DFT results

Formula & Symmetry & Case & Method & Remark & Result \\
\hline
MgZn2HgSeTe3 & Pm & - & PBEsol+D3(BJ) & doubtful & harmonic mean of the directional hole effective masses 0.179 m₀ \\
S4 Sn1 Zr1 & C2/m & 2D form, 1 layer & rVV10 & - & harmonic mean of the directional hole effective masses 0.476 m₀ \\
bismuth selenobromide (BiSeBr) & P3m1 & 2D form, 4 layers & HLE17 & - & harmonic mean of the directional hole effective masses 1.579 m₀ \\
Pb2Ta2O7 & C2/m & - & WC & - & harmonic mean of the directional hole effective masses 0.806 m₀ \\
TeAsCl & P63mc & - & r²SCAN+rVV10 & - & harmonic mean of the directional hole effective masses 0.724 m₀ \\
La2 O6 Sc1 Y1 & P2$_1$/c & - & PBEsol & - & harmonic mean of the directional hole effective masses 1.786 m₀; excess enthalpy over a mechanical mixture of Pnma LaScO$_3$ and Pnma LaYO$_3$ 11.75 meV per atom \\
CdI2 & P-3m1 & sheet, 3 layers & r²SCAN+D3(BJ) & - & harmonic mean of the directional hole effective masses 0.803 m₀ \\
TiGeTe6 & C2/m & - & r²SCAN+D3(BJ) & - & harmonic mean of the directional hole effective masses 0.397 m₀ \\
Cd2TeSe & Pmc21 & - & r2SCAN & - & harmonic mean of the directional hole effective masses 0.252 m₀ \\
Mg2 S5 Se2 Te3 Zn8 & Pm & - & PBEsol & - & harmonic mean of the directional hole effective masses 0.299 m₀; excess enthalpy over a mechanical mixture of R3m MgZn$_4$SeTe$_4$ and R3m MgZn$_4$SeS$_4$ 5.503 meV per atom \\
Pb6S2SeTe3 & C2/m & - & PBEsol & doubtful & harmonic mean of the directional hole effective masses 0.106 m₀ \\
Mo2 S10 Sn2 W1 & Cm & - & r²SCAN+D3(BJ) & - & harmonic mean of the directional hole effective masses 0.372 m₀ \\
Bi2 Mg1 Te4 & R$\bar{3}$m & - & rVV10 & - & harmonic mean of the directional hole effective masses 0.198 m₀; modulus of rigidity (Hill average) 18.57 GPa; E$_{VRH}$ 47.39 GPa; single-crystal elastic constant C11 65.60 GPa; single-crystal elastic constant C12 23.99 GPa \\
In2 Lu3 N10 Sc4 Y1 & C2 & - & r2SCAN & - & harmonic mean of the directional hole effective masses 0.459 m₀; excess enthalpy over a mechanical mixture of C2 Y$_2$Sc$_2$InN$_5$ and C2 Lu$_2$Sc$_2$InN$_5$ -2.136 meV per atom \\
Pb4SnSe2Te3 & Cm & - & PBEsol & doubtful: the gap is so narrow that the bands may be inverted & harmonic mean of the directional hole effective masses 0.086 m₀ \\
ordered Sn$_{0.5}$Ge$_{0.5}$Se$_2$ & P1 & - & PBEsol & doubtful & harmonic mean of the directional hole effective masses 1.651 m₀ \\
Cu1 In4 Li1 P2 S4 & Pmn2$_1$ & - & PBEsol & doubtful: the gap is so narrow that the bands may be inverted & harmonic mean of the directional hole effective masses 0.246 m₀ \\
Sr2Ag4TeS3 & Amm2 & - & LDA & - & harmonic mean of the directional hole effective masses 0.719 m₀ \\
Pb1 S3 Sr2 & C2/c & - & BLYP & - & harmonic mean of the directional hole effective masses 1.233 m₀ \\
Ge1 I2 La2 & P$\bar{3}$m1 & 2D form, 2 layers & r²SCAN+D3(BJ) & doubtful & harmonic mean of the directional hole effective masses 0.433 m₀ \\
In4AlP4Sb & Imm2 & - & r2SCAN & doubtful & harmonic mean of the directional hole effective masses 0.186 m₀ \\
Br6 Ca1 Pb2 & C2/m & 2D form, 1 layer & LDA & - & harmonic mean of the directional hole effective masses 1.249 m₀ \\
Al1 Ga3 In2 Se6 & Cm & - & r²SCAN+D3(BJ) & - & harmonic mean of the directional hole effective masses 2.401 m₀; excess enthalpy over a mechanical mixture of C2/m InGa$_2$Se$_3$ and C2/m InAl$_2$Se$_3$ -3.695 meV per atom \\
Ba2 Cr1 F1 O3 & P4/nmm & - & PBEsol & - & harmonic mean of the directional hole effective masses 2.112 m₀; modulus of rigidity (Hill average) 45.12 GPa; E$_{VRH}$ 117.1 GPa; single-crystal elastic constant C11 192.3 GPa; single-crystal elastic constant C12 71.83 GPa; single-crystal elastic constant C13 62.97 GPa \\
Sb1 Se2 & C2/m & 2D form, 2 layers & rev-vdW-DF2 & - & harmonic mean of the directional hole effective masses 0.514 m₀ \\
Au1 Cl1 Cs1 Rb1 & R3m & - & MS0 & - & harmonic mean of the directional hole effective masses 3.608 m₀ \\
germanium diiodide (GeI$_2$) & P6$_3$mc & 2D form, 1 layer & MS0 & - & harmonic mean of the directional hole effective masses 0.825 m₀ \\
Br1 Sb1 Te1 & P3m1 & 2D form, 2 layers & LDA & - & harmonic mean of the directional hole effective masses 0.928 m₀ \\
Ba1 Li2 S1 Se2 Si1 Te1 & Cm & - & HSE06 & - & harmonic mean of the directional hole effective masses 0.644 m₀ \\
Mg2Ga2S2Se3 & P-3m1 & sheet, 2 layers & LDA & - & harmonic mean of the directional hole effective masses 0.355 m₀ \\
Pb4 S2 Se1 Te1 & R$\bar{3}$m & - & AM05 & doubtful & harmonic mean of the directional hole effective masses 0.127 m₀ \\
lithium hexafluoroplumbate (Li$_2$PbF$_6$) & P$\bar{3}$1m & - & vdW-DF3-opt2 & doubtful & harmonic mean of the directional hole effective masses 5.747 m₀ \\